DFT results

compound, space group, case, functional, remark, surface energy [J/m2]
Au8CuGe2, C2/m, "(010) surface, 5.3 Å film", DFT (LDA), doubtful: it includes the strain energy of another functional's geometry, 1.41
CaMoO4(110) surface, I41/amd, 5.2 Å thick, MS1, doubtful: it includes the strain energy of another functional's geometry, 0.50
Au5Ag4(100) surface, I4/mmm, 17.3 Å thick, PET-OMat-S (machine-learned potential), -, 0.91
SrNiO3(10-10) surface, P63mc, 9.3 Å thick, DFT-r2SCAN, -, 0.72
Al2SiTe(110) surface, I-42d, 6.3 Å thick, DFT-HSE06, -, 0.74
Nb2Al3(100) surface, C2/m, 6.9 Å thick, DFT-PBEsol, -, 1.95
WPd2(100) surface, Immm, 6.9 Å thick, DFT-r2SCAN, -, 2.57
CoPtCu2, I4/mmm, "(100) surface, 7.3 Å film", PET-OMat-S (machine-learned potential), -, 1.83